Calculated properties

Rh2GeP [Pmc2_1, No. 26] / r²SCAN / number of 3p electrons per phosphorus atom in filled states 3.4 / occupied P 3p band center relative to the Fermi level -4.92 eV
Co2AsTe [P-6m2] / r²SCAN / closest Co–Co contact distance 2.36 angstrom / Co–As nearest-neighbor distance 2.53 angstrom / Co–Te nearest-neighbor distance 2.62 angstrom
Zr6IrIn2 intermetallic [P-62m, No. 189] / r²SCAN / N(E_F) with SOC 1.06 per eV per atom
Na6I5Br [C2/m] / r2SCAN+rVV10 / electric field gradient V_zz at Br 0.105 ×10²¹ V/m² / EFG asymmetry parameter η at the Br site 0.01 / magnitude of the Br quadrupole coupling constant 0.786 MHz / position of the highest-frequency peak in the bromine NQR spectrum 0.393 MHz
Tl6PoO12 [R-3] / r²SCAN / N(E_F) with SOC 0.03 per eV per atom
La2Ag3Zn intermetallic [Cm, No. 8] / r²SCAN / Ag–Zn nearest-neighbor distance 2.70 angstrom / closest Ag–Ag contact distance 2.81 angstrom / La–Ag nearest-neighbor distance 3.20 angstrom
niobium selenide (NbSe3) [P2_1/m, No. 11] / r2SCAN+rVV10 / G-modulus 28.7 GPa / Young's modulus E 73.3 GPa / negative ratio of transverse to axial strain 0.28 / density ρ 6.41 g/cm³ / incompressibility K 48.3 GPa / universal anisotropy factor A_U 4.2 [lab value: NbSe3 (monoclinic, Pm): density = 6.406 g/cm³]
KMnSn3O8 [Cm] / r2SCAN+U / Mn–O nearest-neighbor distance 1.90 angstrom / Sn–O nearest-neighbor distance 1.96 angstrom / K–O nearest-neighbor distance 2.86 angstrom